Formula & Space group & Method & Harmonic mean of the directional hole effective masses [m₀] \\
\hline
InSc3O6 & Cm & DFT-PBE & 2.801 \\